Calculated properties

We ran PBEsol with spin–orbit coupling on CaAuAl (Pnma, #62) and found that its temperature coefficient of resistivity at 300 K is 0.36 % per K, its resistivity ρ at T = 77 K is 4.2 μΩ·cm, its lowest 8 nm nanowire resistivity among the three axes at 300 K is 33 μΩ·cm, its 300 K current-weighted mean free path of conduction electrons is 8.8 nm, its Drude scattering time τ at 300 K is 15 fs and its Wiedemann–Franz estimate of κe at T = 300 K is 29 W/m·K.
We ran DFT (r2SCAN) on TbRu2Si2 (I4/mmm, #139) and found that its temperature coefficient of resistivity at 300 K is 0.38 % per K, its resistivity ρ at T = 77 K is 2.2 μΩ·cm, its lowest 8 nm nanowire resistivity among the three axes at 300 K is 21 μΩ·cm, its 300 K current-weighted mean free path of conduction electrons is 9.3 nm, its Drude scattering time τ at 300 K is 14 fs and its Wiedemann–Franz estimate of κe at T = 300 K is 49 W/m·K.
When Ti4MoIr3 (I4/mmm) is calculated with DFT (r2SCAN), the temperature coefficient of resistivity at 300 K is 0.37 % per K, the resistivity ρ at T = 77 K is 5.3 μΩ·cm, the lowest 8 nm nanowire resistivity among the three axes at 300 K is 42 μΩ·cm, the 300 K current-weighted mean free path of conduction electrons is 4.9 nm, the Drude scattering time τ at 300 K is 9.5 fs and the Wiedemann–Franz estimate of κe at T = 300 K is 22 W/m·K.
When L12 TiAl3 (Pm-3m) is calculated with DFT (r2SCAN), the temperature coefficient of resistivity at 300 K is 0.41 % per K, the resistivity ρ at T = 77 K is 0.86 μΩ·cm, the lowest 8 nm nanowire resistivity among the three axes at 300 K is 23 μΩ·cm, the 300 K current-weighted mean free path of conduction electrons is 9.3 nm, the Drude scattering time τ at 300 K is 12 fs and the Wiedemann–Franz estimate of κe at T = 300 K is 68 W/m·K.
We ran DFT (r2SCAN) on ordered ScSe0.25S0.75 (Cmmm, #65) and found that its temperature coefficient of resistivity at 300 K is 0.37 % per K, its resistivity ρ at T = 77 K is 6.3 μΩ·cm, its lowest 8 nm nanowire resistivity among the three axes at 300 K is 46 μΩ·cm, its 300 K current-weighted mean free path of conduction electrons is 3.8 nm, its Drude scattering time τ at 300 K is 7.0 fs and its Wiedemann–Franz estimate of κe at T = 300 K is 17 W/m·K.
When LaMg2AuSn (I4mm, #107) is calculated with DFT (r2SCAN), the temperature coefficient of resistivity at 300 K is 0.35 % per K, the resistivity ρ at T = 77 K is 5.9 μΩ·cm, the lowest 8 nm nanowire resistivity among the three axes at 300 K is 36 μΩ·cm, the 300 K current-weighted mean free path of conduction electrons is 8.3 nm, the Drude scattering time τ at 300 K is 14 fs and the Wiedemann–Franz estimate of κe at T = 300 K is 25 W/m·K.
When Ta3B4 (Immm) is calculated with PBEsol with spin–orbit coupling, the temperature coefficient of resistivity at 300 K is 0.44 % per K, the resistivity ρ at T = 77 K is 1.1 μΩ·cm, the lowest 8 nm nanowire resistivity among the three axes at 300 K is 20 μΩ·cm, the 300 K current-weighted mean free path of conduction electrons is 11 nm, the Drude scattering time τ at 300 K is 14 fs and the Wiedemann–Franz estimate of κe at T = 300 K is 69 W/m·K.
We ran DFT (r2SCAN) on Sr2PdPt3Al4 (P-4m2, #115) and found that its temperature coefficient of resistivity at 300 K is 0.36 % per K, its resistivity ρ at T = 77 K is 4.5 μΩ·cm, its lowest 8 nm nanowire resistivity among the three axes at 300 K is 32 μΩ·cm, its 300 K current-weighted mean free path of conduction electrons is 7.2 nm, its Drude scattering time τ at 300 K is 9.8 fs and its Wiedemann–Franz estimate of κe at T = 300 K is 31 W/m·K.
We ran DFT (r2SCAN) on Ti2MnRh2CuGa2 (P-4m2, #115) and found that its temperature coefficient of resistivity at 300 K is 0.37 % per K, its resistivity ρ at T = 77 K is 3.6 μΩ·cm, its lowest 8 nm nanowire resistivity among the three axes at 300 K is 44 μΩ·cm, its 300 K current-weighted mean free path of conduction electrons is 8.7 nm, its Drude scattering time τ at 300 K is 20 fs and its Wiedemann–Franz estimate of κe at T = 300 K is 30 W/m·K.
We ran DFT (r2SCAN) on CuSi (Immm) and found that its temperature coefficient of resistivity at 300 K is 0.39 % per K, its resistivity ρ at T = 77 K is 0.90 μΩ·cm, its lowest 8 nm nanowire resistivity among the three axes at 300 K is 14 μΩ·cm, its 300 K current-weighted mean free path of conduction electrons is 17 nm, its Drude scattering time τ at 300 K is 15 fs and its Wiedemann–Franz estimate of κe at T = 300 K is 98 W/m·K.
We ran DFT (r2SCAN) on Tb4Rh7Sb6 (Im-3m, #229) and found that its temperature coefficient of resistivity at 300 K is 0.35 % per K, its resistivity ρ at T = 77 K is 17 μΩ·cm, its lowest 8 nm nanowire resistivity among the three axes at 300 K is 110 μΩ·cm, its 300 K current-weighted mean free path of conduction electrons is 3.0 nm, its Drude scattering time τ at 300 K is 8.5 fs and its Wiedemann–Franz estimate of κe at T = 300 K is 8.4 W/m·K.
We ran DFT (r2SCAN) on Y2MgCu2 (P4/mbm, #127) and found that its temperature coefficient of resistivity at 300 K is 0.35 % per K, its resistivity ρ at T = 77 K is 8.7 μΩ·cm, its lowest 8 nm nanowire resistivity among the three axes at 300 K is 55 μΩ·cm, its 300 K current-weighted mean free path of conduction electrons is 3.1 nm, its Drude scattering time τ at 300 K is 6.4 fs and its Wiedemann–Franz estimate of κe at T = 300 K is 16 W/m·K.